{"formula": "amorphous-phase InGaZnO4", "case": "H atom (neighbours Zn at 1.75 Å (which has 3 O), In at 1.87 Å (4 O); nearest O at 2.76 and 2.76 Å; H at 2.13 Å) at an O vacancy holding two H (charge +1; as two H on metals; the missing O was bonded to 2 In, 1 Ga and 1 Zn; nearest metals In at 2.1 Å, Zn at 2.2 Å, Ga at 2.3 Å, In at 2.7 Å and Zn at 3.1 Å)", "xc": "HSE06 on r2SCAN geometries", "remark": "a learned potential made the glass; the structure isn't a minimum in HSE06; this form is never the stable one in HSE06", "Ns↑ − Ns↓ in the atom's PAW sphere [electrons]": 0.014}